Calculated properties

Task: estimate the LAK ΔSCF on r2SCAN geometries result for an O atom (neighbours Ga at 1.86 Å (which has 4 O), Ga at 1.87 Å (4 O), Ga at 1.90 Å (5 O)) in amorphous gallium-zinc oxide (2:1 Ga:Zn) (non-defective cell, melt-quench realization 6) (remark: not checked against measurements; a learned potential made the glass).
Answer: core-electron binding energy shift ΔCEBE of O 1s from the O mean in the defect-free film 0.75 eV

Q: What does PBEsol ΔSCF on r2SCAN+rVV10 geometries give for an N atom (in ClH2NOV; bonded to 2 H and V; donating an H bond to O) of the adsorbed product of the step O-VOCl2* + NH3 → O-VOCl(NH2)* + HCl (earlier: VOCl3 binds at O-H and loses Cl as HCl) on OH-terminated α-cristobalite SiO₂(101) bearing 4.9 single Si–OH groups per square nanometer (θ = 0.61 nm⁻²) (remark: its lab check passed, but had no case like this; the product may have lower forms)?
A: The N 1s BE (vs. E_vac of the adsorbate-free surface, one-point calibration to experiment) is 404.16 eV.

Task: estimate the rev-vdW-DF2//r2SCAN+rVV10 result for Sn(NMe2)4 adsorbed on GaN(0001), with OH on three in four of the top Ga atoms and H2O on the rest (molecular adsorption, coverage 0.95 nm⁻²) (remark: not checked against measurements; the slab has an unscreened polarization field; the surface is metastable, as it has a lower form).
Answer: adsorption energy (negative if bound) -0.86 eV

Q: What does hybrid DFT (HSE06) give for Mn_{Si} in 3C-SiC (3C polytype, charge -1, spin 2, about Cs symmetry, nucleus: Mn with 4 C at 2.01 to 2.02 Å, part of the defect and with the most spin) (remark: transition-metal guests' couplings missed their lab check; the orbital term is left out, and may be large)?
A: The ⁵⁵Mn A-tensor principal component (smallest in magnitude) is -60.2 MHz, the principal value of A(⁵⁵Mn) with the second-largest magnitude is -74.0 MHz, the ⁵⁵Mn hyperfine matrix eigenvalue with the largest absolute value is -78.8 MHz and the core contribution to the isotropic hyperfine coupling A_iso(⁵⁵Mn) is -230 MHz.

Task: estimate the transition-state theory on rev-vdW-DF2//r2SCAN+rVV10 result for the reaction Se (adatom) + Si (top layer) → Se (top layer) + Si (adatom) (an adatom's exchange into the top layer) on clean Si0.5Ge0.5(001)-2×1, strained to the lattice of Si (−2.0%) (2.36 nm² cell) (remark: not checked against measurements; its electronic state is in doubt; one random arrangement of the alloy).
Answer: log k (base 10, s⁻¹), 400 °C 2.0, log k (base 10, s⁻¹), 600 °C 4.5, log k (base 10, s⁻¹), 800 °C 6.1 and log k (base 10, s⁻¹), 1000 °C 7.2

Q: What does rev-vdW-DF2 give for the elementary step CH₃CHCH₂* + * → CH₂CHCH₂* + H* on NiAl(100) with Al termination?
A: The d(C–H) at the transition state for the bond being cleaved is 1.73 Å, the magnitude of the imaginary frequency at the transition state in the rigid-slab approximation is 656 1/cm, the net charge on the adsorbate at the saddle point (Bader partitioning) is -1.47 e and the ZPVE correction to the forward barrier height is -0.15 eV.

Q: What does r2SCAN+rVV10 give for a Si dangling bond (backed by two Si and one Ge, a centre of the Pb family) near the interface of SiO₂ on Si₀.₅Ge₀.₅(001) pseudomorphic to Si (0.9 Å into the Si0.5Ge0.5 from interface 1, total charge 0, reaction: Si• + HF → Si-F + H) (remark: one path at one site in one model; the released atom ends up bonded, not free; an end point may not be fully relaxed; more than one step, with one saddle converged; not checked against measurements)?
A: The activation barrier in the forward direction is 1.31 eV.

Q: What does r2SCAN ΔSCF on r2SCAN+rVV10 geometries give for a Cl atom (bonded to 2 Zn of the surface) of reacted SiCl4 (split into Cl3Si (on O) and Cl (on Zn)) on ZnO(101̄0) (wurtzite), fluorinated, 11.9 F per square nanometre (θ = 0.75 nm⁻²) (remark: not checked against measurements; the surface is metastable, as it has a lower form; other products may be lower)?
A: The Cl 2p3/2 BE shift (reference: Cl attached to Si in SiCl₄ vapor) is -1.11 eV, the Cl 2p3/2 BE shift, initial-state part (reference: Cl bonded to Si in gas-phase SiCl₄) is 0.46 eV and the final-state term of ΔBE(Cl 2p3/2) vs. gas-phase SiCl₄ (reference Cl bonded to Si) is -1.57 eV.

Task: estimate the hybrid DFT (HSE06) result for interstitial O near the a-La₂O₃/a-SiO₂ interface (4.4 Å deep in a-La₂O₃ from interface 1, coordination 2 La + 1 Si (q = +2), 2 La + 1 Si (q = -2)) (remark: one site in one model; the defect moves or rebonds away from this site; its depth differs with its charge).
Answer: net spin magnetic moment in charge state +1 1 Bohr magnetons, length of the shortest bond formed by the O atom, with Si, charge state +1 1.594 Å, IAO charge on the oxygen atom (q = +1) -0.88 e and largest atomic Hirshfeld spin population, on O, charge state +1 0.56 Bohr magnetons

Q: What does PBE0-D4//rev-vdW-DF2 give for solid Y(hfac)3(C4H6N2)2 (C4H6N2 has SMILES Cn1ccnc1) (molecular lattice, sp. gr. C2/c, primitive-cell Z = 2, hypothetical packing borrowed from the Dy congener, ordered version of a disordered structure) (remark: the same calculation in rev-vdW-DF2 missed its lab check on differences between like compounds; melting and decomposition are ignored; this method overstates metal-organics' vapor pressures, on average over tenfold; a very soft mode may overstate the entropy and pressure)?
A: The log₁₀(P_sat/Pa) at 25 °C is -1.2, the log₁₀(P_sat/Pa) at 75 °C is 2.3, the log₁₀(P_sat/Pa) at 125 °C is 4.8, the log₁₀(P_sat/Pa) at 175 °C is 6.8 and the equilibrium sublimation temperature at p = 1 Torr is 346 K.

Q: What does RPBE//r2SCAN+rVV10 give for the etch reaction Ni(s) + CH3COOH(g) → Ni(CH3COO)(g) + 0.5 H2(g) of Ni bulk (space group Fm-3m) (remark: only r2SCAN+rVV10 has a lab check's verdict)?
A: The overall reaction energy per removed atom is 2.86 eV.

Task: estimate the harmonic transition-state theory on RPBE//rev-vdW-DF2 result for the reaction Al(iPr-amd)Cl* → AlCl* + iPr-amd* on Al-terminated Ni2Al3(10-11) (iPr-amd: N,N'-diisopropylacetamidinate).
Answer: log10(kf/s⁻¹) at 200 °C 4.0, log10(kf/s⁻¹) at 300 °C 5.7, log10(kf/s⁻¹) at 400 °C 7.0 and log10(k_rev/s⁻¹) at 300 °C, per site at unit coverages -3.3

Task: estimate the transition-state theory on PBEsol with r2SCAN+rVV10's prefactor result for a single Ag adatom on Ag(111) at +1.5% biaxial strain (remark: not checked against measurements; only a scale, as the barrier is under 3 kT).
Answer: hopping rate per path in the easiest direction at 25 °C 8.3e+10 s⁻¹, hopping rate per path in the easiest direction at 100 °C 1.5e+11 s⁻¹, hopping rate per path in the easiest direction at 250 °C 2.8e+11 s⁻¹ and hopping rate per path in the easiest direction at 400 °C 4e+11 s⁻¹

Q: What does optB88-vdW//rev-vdW-DF2 give for the reaction SiBrCl* → SiBr* + Cl* on Si-terminated Mo5Si3(110) (remark: the same calculation in rev-vdW-DF2 missed its lab check)?
A: The forward barrier Ea,fwd, referenced to the adsorbed reactant is 0.78 eV.

Q: What does r2SCAN with a full core hole give for an O atom (neighbours Ga at 1.88 Å (which has 5 O), Zn at 1.97 Å (4 O), Zn at 1.98 Å (3 O), Zn at 1.98 Å (3 O); 2.61 Å from the defect) at an O vacancy (charge 0; the missing O was bonded to 1 Ga and 2 Zn; nearest metals Ga at 1.5 Å, Zn at 1.5 Å, Zn at 2.1 Å, Ga at 3.2 Å and Zn at 3.4 Å) in amorphous Ga-Zn oxide (Ga:Zn = 1:2) (1 eV broadening, energy scale calibrated to ZnO's measured peak) (remark: not checked against measurements; a learned potential made the glass)?
A: The σ_abs at the only O K-edge peak is 1.55 Mb.

Task: estimate the r2SCAN+rVV10 result for SiH₂Cl₂ on AlN(0001) with 75% of top Al sites capped by OH and 25% by H₂O (molecular adsorption, coverage 1.00 nm⁻²) (remark: the slab has an unscreened polarization field; the surface is metastable, as it has a lower form; at best metastable, as a reacted form is lower in r2SCAN+rVV10; a bond of the surface opens).
Answer: shortest Si(adsorbate)-O(surface) bond length 1.63 Å, shortest O-H···Cl hydrogen bond length, from surface H to acceptor Cl 2.13 Å, largest change in Si-Cl bond length on adsorption 0.242 Å and largest change in Si-H bond length on adsorption 0.026 Å

Task: estimate the r2SCAN+rVV10 result for a short-circuited NiAl(001)/Ga₀.₆₇Sc₀.₃₃N(0001)/NiAl(001) capacitor with a wurtzite film and Al-terminated electrodes (8-cation-layer monodomain film, minority cations ordered in zigzag chains, sharp interfaces, CsCl-structure NiAl electrodes strained to the film lattice) (remark: the same calculation in HSE06 missed its lab check).
Answer: electron SBH at the interface on the tail side of the polarization vector 0.86 eV, electron SBH at the interface on the head side of the polarization vector 1.91 eV, Φp (P pointing away from the interface) 2.64 eV and Schottky barrier for holes ΦBp (P toward the contact) 1.59 eV

Task: estimate the r2SCAN on PBEsol geometries result for non-crystalline Ti₆₀Al₁₅N₂₅ (from a melt-quench simulation) (remark: a learned potential made the glass).
Answer: approximate relative weight of Ti states in the projected DOS at EF 96 %, approximate relative weight of Al states in the projected DOS at EF 1 % and approximate relative weight of N states in the projected DOS at EF 3 %

Q: What does r2SCAN ΔSCF give for a Zn atom (neighbours O at 1.86, 1.98, 2.05 and 2.12 Å; nearest metal Ga at 2.50 Å; 2.67 Å from the defect) at an O vacancy (charge +2; the missing O was bonded to 1 Ga and 2 Zn; nearest metals Zn at 2.0 Å, Zn at 2.7 Å, Ga at 2.7 Å, Zn at 2.8 Å and Zn at 3.0 Å) in amorphous Ga-Zn oxide (Ga:Zn = 1:5) (remark: not checked against measurements; a learned potential made the glass; includes a lasting rearrangement of the glass; without the cell's charged background, about 0.2 eV higher per unit of positive charge)?
A: The core-electron binding energy shift ΔCEBE of Zn 2p from the Zn mean in the defect-free film is 0.52 eV.

Task: estimate the hybrid DFT (HSE06) result for the (Si_{As}–V_{As}) defect complex in GaAs (total magnetic moment 0 μB for q = +2 and 1 μB for q = +1) (remark: one charge is never the lowest (negative U); such energies were too low in their lab check).
Answer: vertical PL energy, conduction band electron captured by the defect at q = +2 0.55 eV and vertical valence-band-to-defect transition energy, initial charge +2 0.80 eV

Q: What does rev-vdW-DF2//r2SCAN+rVV10 give for the reaction Cu* + Br* + Hhfac(g) → Cu vacancy + Cu(hfac)(g) + HBr(g) at a top Cu atom (originally bonded to 3 Br) on (110)-oriented CuBr surface (periodic surface cell, 1.78 nm² in area) (remark: r2SCAN+rVV10 missed its lab check on which materials etch; the whole slab distorted, so it may not be the real surface)?
A: The overall reaction energy per removed atom is 2.66 eV.

Q: What does hybrid DFT (HSE06) give for Mg-Sn co-doped wurtzite GaN with 12.5% Mg and 12.5% Sn on the cation sites (zero pressure, one Ga₃₆Mg₆Sn₆N₄₈ SQS) (remark: not checked against measurements)?
A: The a is 3.247 Å and the lattice constant c is 5.245 Å.

Q: What does r2SCAN molecular dynamics give for a lattice B atom given an initial recoil energy in BN (hexagonal BN structure, atom with 3 N neighbours, 192 atoms at 0 K, lattice from r2SCAN+rVV10, recoil direction [1 -0.49 -0.51 -0.02] (31° from a bond), passing 0.1 Å from the B atom 2.5 Å along the path, one run with a 67.5 eV recoil)?
A: The distance of the primary knock-on atom (PKA) from its initial position at 258.15 fs is 1.03 Å.

Q: What does r2SCAN+rVV10 on rescaled r2SCAN geometries give for interstitial B in WN (space group Pm-3m) (most stable site, B next to 6 W, B taken from B2H6 with release of H2) (remark: not checked against measurements)?
A: The solution energy E_sol excluding zero-point energy is -0.25 eV and the zero-point-corrected dissolution energy (zero-point term from r²SCAN) is -0.55 eV.